Computed values

| Compound | Symmetry | Method | Result |
|---|---|---|---|
| Pt2Te3 | R-3c | r²SCAN+rVV10 | Im ε$_{inter}$ at ħω = 0.5 eV 90; Im ε$_{inter}$ at ħω = 0.75 eV 51; Im ε$_{inter}$ at ħω = 1 eV 32; Im ε$_{inter}$ at ħω = 1.25 eV 21; Im ε$_{inter}$ at ħω = 1.5 eV 21; Im ε$_{inter}$ at ħω = 2 eV 16 |
| In3 Pd1 Pt2 Sc3 | No. 189 | r2SCAN | Im ε$_{inter}$ at ħω = 3 eV 13; Im ε$_{inter}$ at ħω = 5 eV 8.7 |
| Ge1 Pt1 Sc1 | No. 62 | r2SCAN | Im ε$_{inter}$ at ħω = 3 eV 13; Im ε$_{inter}$ at ħω = 5 eV 9.9 |
| Fe3 W1 | No. 123 | r2SCAN | Im ε$_{inter}$ at ħω = 0.5 eV 58; Im ε$_{inter}$ at ħω = 0.75 eV 61; Im ε$_{inter}$ at ħω = 1 eV 40; Im ε$_{inter}$ at ħω = 1.25 eV 35; Im ε$_{inter}$ at ħω = 1.5 eV 31; Im ε$_{inter}$ at ħω = 2 eV 25 |
| Sb3 Sr4 | No. 220 | r²SCAN+rVV10 | Im ε$_{inter}$ at ħω = 3 eV 9.7; Im ε$_{inter}$ at ħω = 5 eV 9.3 |
| Bi1 In1 Pd5 | No. 123 | r2SCAN | Im ε$_{inter}$ at ħω = 3 eV 9.6; Im ε$_{inter}$ at ħω = 5 eV 5.3 |
| LaNiPdSnAs | P4/nmm | r2SCAN | Im ε$_{inter}$ at ħω = 3 eV 8.8; Im ε$_{inter}$ at ħω = 5 eV 7.2 |
| Bi1 Co1 O6 Pd1 | No. 163 | r²SCAN+U | Im ε$_{inter}$ at ħω = 3 eV 6.3; Im ε$_{inter}$ at ħω = 5 eV 9.2 |
| MnCo2Al4 | R-3m | r2SCAN | Im ε$_{inter}$ at ħω = 3 eV 10; Im ε$_{inter}$ at ħω = 5 eV 12 |
| Ca4 La2 O2 Sb3 | No. 139 | r²SCAN+rVV10 | Im ε$_{inter}$ at ħω = 3 eV 5.6; Im ε$_{inter}$ at ħω = 5 eV 9.2 |
| Cu9 La1 Si4 | No. 140 | r2SCAN | Im ε$_{inter}$ at ħω = 3 eV 15; Im ε$_{inter}$ at ħω = 5 eV 7.7 |
| Mn1 Ru2 V5 | No. 139 | r2SCAN | Im ε$_{inter}$ at ħω = 3 eV 31; Im ε$_{inter}$ at ħω = 5 eV 12 |
| Ag2 Y3 Zn4 | No. 12 | r2SCAN | Im ε$_{inter}$ at ħω = 3 eV 4.8; Im ε$_{inter}$ at ħω = 5 eV 7.1 |
| Ca1 P2 Pt2 Y1 | No. 164 | r2SCAN | Im ε$_{inter}$ at ħω = 3 eV 5.3; Im ε$_{inter}$ at ħω = 5 eV 8.4 |
| La2Sc2CSb2 | I4/mmm | r2SCAN | Im ε$_{inter}$ at ħω = 3 eV 11; Im ε$_{inter}$ at ħω = 5 eV 8.1 |
| MgRh2As | P4/mmm | r2SCAN | Im ε$_{inter}$ at ħω = 3 eV 12; Im ε$_{inter}$ at ħω = 5 eV 7.1 |